DFT results

When Fe2Cs3S4 in Pnma is calculated with r2SCAN+rVV10, the elastic constant C44 is 13.7 GPa, the elastic constant C55 is 9.3 GPa and the elastic constant C66 is 14.3 GPa.

When Sr2MgBiP in Cmc21 is calculated with r2SCAN+rVV10, the me* along a is 0.17 m₀, the c-axis electron effective mass is 0.74 m₀ and the effective electron mass in the b direction is 0.88 m₀.

We ran r2SCAN+rVV10 on Ga2Se2S in I41md and found that its volume is 27.0 A^3/atom.

When Cs4Ge3Br10 in I4/mmm is calculated with r2SCAN+rVV10, the volume is 35.1 A^3/atom.

When C14H14F3NO2 in P-1 is calculated with HSE06 hybrid DFT, the calculated Eg^dir is 5.29 eV and the calculated band-gap energy (incl. SOC) is 5.29 eV.

When La3Pt4As4 in Immm is calculated with r2SCAN meta-GGA, the La 5d partial density of states at the Fermi level per eV per La atom is 0.43, the La 4f partial density of states at the Fermi level per eV per La atom is 0.062, the Pt 5d partial density of states at the Fermi level per eV per Pt atom is 0.26, the As 4s partial density of states at the Fermi level per eV per As atom is 0.033 and the As 4p partial density of states at the Fermi level per eV per As atom is 0.19.

When zinc-blende MgS is calculated with HSE06 hybrid DFT, the calculated Eg^dir is 4.53 eV and the calculated band-gap energy (incl. SOC) is 4.50 eV.

We ran r2SCAN+rVV10 on C21H17NO in Pc and found that its average QTAIM charge of C is 0.07 e, its average QTAIM charge of H is 0.06 e, its average QTAIM charge of O is -1.23 e and its average QTAIM charge of N is -1.24 e.